When Ti₄TaHf in C2/m is calculated with PBEsol, the electronic DOS in a window of about ±0.4 eV centered on the Fermi energy is 1.192 states/eV per atom and the highest Γ-point phonon frequency of the simulation cell is 269.0 1/cm.